Q: What does DFT (r2SCAN) give for wurtzite Al0.67Sc0.33N containing 16.7 at.% boron relative to total cations ((0001) thin film under +3% biaxial strain, one quasirandom Al24Sc16B8N48 supercell) (remark: not checked against measurements)?
A: The lattice constant a is 3.317 angstrom and the cell parameter c is 4.708 angstrom.

Q: What does hybrid DFT (HSE06) give for V_O–V_Si in HfSiO4 in I41/amd, no. 141 (charge -1, spin 1/2, about C1 symmetry, nucleus: Si with 4 O at 1.62 to 1.63 Å, 3.74 Å from the atom with the most spin) (remark: this charge is never the stable one; the isotropic part lacks core polarization)?
A: The ²⁹Si Fermi contact term is -25.4 MHz and the ²⁹Si anisotropic hyperfine parameter b (with A∥ = a + 2b) is -2.82 MHz.

Q: What does r²SCAN ΔSCF on r²SCAN+rVV10 geometries give for a C atom (in C9H24HfN3; bonded to 3 H and C; one of 3 alike) of the adsorbed product of the step O-H* + Hf(NEtMe)4 → O-Hf(NEtMe)3* + HNEtMe on OH/H-terminated Ge(100)-(2×1) (one of each per dimer, all OH on the same side of the dimer row) (surface coverage 0.78 nm⁻²) (remark: its lab check passed, but had no case like this; the product may have lower forms)?
A: The C 1s XPS binding energy referred to the vacuum level of the surface before adsorption and calibrated to a single measured peak is 289.65 eV.

Q: What does ωB97M-V//ωB97X-D3(BJ) give for the gas-phase dissociative ionization e⁻ + AlMe3(thf) → AlMe2(thf) + CH3⁺ + 2 e⁻ (thf: tetrahydrofuran) (remark: not checked against measurements)?
A: The 0 K thermochemical threshold energy is 13.56 eV.

Q: What does harmonic transition-state theory on rev-vdW-DF2 give for dissociation of adsorbed SiH3OC(CH3)(CHC(CH3)(O)) into adsorbed SiH2OC(CH3)(CHC(CH3)(O)) and an adsorbed H atom on the (111) surface of Cu (remark: this method missed its lab check on barriers; a lower, chelated state may have been missed; it probably has a faster way to split)?
A: The 200 °C forward rate constant, log10(k/s⁻¹) is 12.4, the 300 °C forward rate constant, log10(k/s⁻¹) is 12.4 and the 400 °C forward rate constant, log10(k/s⁻¹) is 12.3.

Task: estimate the ωB97M-V/SMD//B3LYP-D4 with no outer waters result for the aqueous conversion of [Al(C2H5O7P2)(H2O)4] (octahedral, singlet, ligand bound by 2 phosphoryl O, protonated at alcohol O and phosphoryl O) to [Al(C2H6O7P2)(OH)(H2O)4] (octahedral, singlet, ligand bound by 1 phosphoryl O, protonated at alcohol O and phosphoryl O ×2) (balanced by liquid water; ligand, in any protonation state: 1-hydroxyethane-1,1-diphosphonate) (remark: not checked against measurements).
Answer: standard Gibbs energy change at 25 °C 19.2 kJ mol⁻¹

Q: What does HSE06 (partly with r²SCAN force constants) + T-matrix and Boltzmann transport give for interstitial Zn in C in Fd-3m (charge +2, no free-carrier scattering, 1e20 defects/cm³, 300 K, relaxation-time approximation) (remark: the same calculation in r2SCAN missed its lab check on dopants that give free carriers; may not be converged in the phonon mesh; from a small supercell, whose images affect the defect strongly)?
A: The vibrational frequency below which modes carry 50% of the phonon heat flux is 8.1 THz and the phonon mean free path ℓ at which the normalised accumulated κ is 50% is 220 nm.

Q: What does DD-r²SCAN give for an Au_i center in monoclinic HfO2 in P21/c, no. 14 (most favourable atomic arrangement for each defect charge) (remark: a doubtful state; not checked against measurements)?
A: The transition level ε(-/+) measured from the VBM is 4.27 eV, the ∂(ε(+1/-1) − E_VBM)/∂P is 7 meV/GPa and the ∂(E_CBM − ε(+1/-1))/∂P is 1 meV/GPa.

Q: What does r²SCAN ΔSCF give for an O atom (bonded to 2 Al at 1.76 to 1.79 Å and 1 Ti at 2.18 Å; 2.1 Å into the amorphous Al2O3 from the electrode's outer plane) in a stack of a-Al2O3 between two TiN(001) contacts (remark: atoms' shifts narrowly missed their lab check; one small model of the interface; the stack has a lower, rebuilt form; the oxide's binding energies are probably too high)?
A: The O 1s CEBE (zero at E_F, scale calibrated to one measured line) is 531.19 eV.

Q: What does PBE0-D3(BJ)//ωB97X-D3(BJ) give for gaseous C7F8 (name: octafluorotoluene) (remark: this method's mean absolute error is over its lab check's limit)?
A: The AEA is 0.85 eV.

Task: estimate the DFT (r2SCAN) result for interstitial H at the interfaces of SiO2 with both polar surfaces of 4H-SiC (2.0 Å into the amorphous SiO2 from interface 2, the C face, (000-1), of 4H-SiC against SiO2, bonded to 1 O at charge +1, bonded to 1 C at charge -1) (remark: one site in one model; the H stays a proton, with its electrons on the stack's own atoms; its depth differs with its charge; the same calculation in HSE06 missed its lab check).
Answer: U_eff (q = 0) 0.04 eV

Q: What does r²SCAN+rVV10 give for polar Pca2₁ Hf0.5Zr0.5O2 containing Al on 6.25% of cation sites together with compensating O-site vacancies on 1.56% of O sites ((111) film, -1% biaxial strain, Hf15Zr15Al2O63 SQS cell, single domain, axis 1 = long axis, axis 3 ∥ P (fluorite reference)) (remark: not checked against measurements)?
A: The elastic constant C44 is 76 GPa, the elastic constant C55 is 51 GPa and the elastic constant C66 is 104 GPa.